Calculations on the reaction MoOCl2* → MoCl2* + O* on Mo(321) with optB88-vdW//rev-vdW-DF2 (remark: the same calculation in rev-vdW-DF2 missed its lab check) yield an energy barrier for the surface reaction from the adsorbed initial state of 0.36 eV. Calculations on SiHCl3(ads) → SiHCl2(ads) + Cl(ads) on Si-terminated tetragonal MoSi2(112) with r2SCAN+rVV10//rev-vdW-DF2 (remark: the same calculation in rev-vdW-DF2 missed its lab check) yield an energy barrier for the surface reaction from the adsorbed initial state of 0.69 eV and a transition-state energy referenced to the vapor-phase reactant of 0.28 eV.